crystal & system & method & remark & initial-state Ga 1s binding-energy shift (relative to its element's mean in the defect-free film) [eV] & initial-state Ga 1s binding-energy shift (relative to the same atom without the defect) [eV] \\
\hline
amorphous gallium zinc oxide with an atomic Ga:Zn ratio of 5:1 & Ga atom (bonded to 5 O; to 6 O without the defect; 3.30 Å from the defect) at an O vacancy (charge 0; the missing O was bonded to 3 Ga; nearest metals Ga at 1.4 Å, Ga at 1.6 Å, Ga at 2.6 Å, Ga at 3.3 Å and Ga at 3.3 Å) & DFT (r2SCAN) & not checked against measurements; a learned potential made the glass; includes a lasting rearrangement of the glass; with the core hole its sign may differ & -0.03 & 0.20 \\
amorphous In-Ga-Zn oxide (In:Ga:Zn = 1:4:1) & Ga atom (bonded to 4 O; 3.79 Å from the defect) at an O vacancy (charge 0; the missing O was bonded to 3 In and 1 Ga; nearest metals Ga at 1.6 Å, In at 1.8 Å, In at 2.6 Å, In at 2.7 Å and Ga at 3.2 Å) & DFT (r2SCAN) & not checked against measurements; a learned potential made the glass; with the core hole its sign may differ & 0.45 & -0.04 \\
amorphous gallium zinc oxide with an atomic Ga:Zn ratio of 2:1 & Ga atom (bonded to 4 O; 3.17 Å from the defect) at an O vacancy holding one H (charge +1; as H on metal; the missing O was bonded to 2 Ga and 1 Zn; nearest metals Ga at 1.7 Å, Zn at 3.0 Å, Ga at 3.0 Å, Ga at 3.2 Å and Ga at 3.5 Å) & DFT (r2SCAN) & not checked against measurements; a learned potential made the glass; includes a lasting rearrangement of the glass; without the cell's charged background, about 0.2 eV higher per unit of positive charge; with the core hole its sign may differ & -0.14 & 0.17 \\
amorphous indium gallium oxide with an atomic In:Ga ratio of 1:5 & Ga atom (bonded to 4 O; 3.05 Å from the defect) at an O vacancy (charge +2; the missing O was bonded to 1 In and 2 Ga; nearest metals Ga at 2.1 Å, In at 2.3 Å, Ga at 3.1 Å, Ga at 3.5 Å and In at 3.6 Å) & DFT (r2SCAN) & not checked against measurements; a learned potential made the glass; without the cell's charged background, about 0.2 eV higher per unit of positive charge; with the core hole its sign may differ & 0.56 & 0.70 \\
amorphous Ga-Zn oxide (Ga:Zn = 1:2) & Ga atom (bonded to 4 O; 3.83 Å from the defect) at an O vacancy with one H 3.8 Å away (charge -1; as H on metal; the missing O was bonded to 2 Ga and 1 Zn; the metals nearest to the vacant site are Zn at 1.7 Å, Ga at 1.8 Å, Zn at 2.1 Å, Zn at 2.4 Å and Zn at 2.8 Å) & DFT (r2SCAN) & not checked against measurements; a learned potential made the glass; metals trap two of the electrons, and in HSE06 such forms are almost never as stable as charge +1; without the cell's charged background, about 0.2 eV higher per unit of positive charge; with the core hole its sign may differ & -0.30 & -0.05 \\
amorphous gallium zinc oxide with an atomic Ga:Zn ratio of 1:1 & Ga atom (bonded to 4 O; 1.98 Å from the defect) at an O vacancy (charge +2; the missing O was bonded to 2 Ga and 1 Zn; nearest metals Ga at 1.7 Å, Ga at 2.0 Å, Zn at 2.3 Å, Ga at 2.6 Å and Ga at 2.7 Å) & DFT (r2SCAN) & not checked against measurements; a learned potential made the glass; without the cell's charged background, about 0.2 eV higher per unit of positive charge; with the core hole its sign may differ & 0.74 & 0.52 \\